Compound & Space group & Theory & G$_{Hill}$ [GPa] & Polycrystalline Young's modulus (Hill) [GPa] & Elastic stiffness constant C$_{11}$ [GPa] & Elastic stiffness constant C$_{12}$ [GPa] & Elastic stiffness constant C$_{13}$ [GPa] & Elastic stiffness constant C$_{33}$ [GPa] \\
\hline
PdSr$_3$Ba & I4mm & PET-OMAD-S (machine-learned potential) & 9.82 & 23.93 & 35.72 & 9.40 & 5.53 & 20.67 \\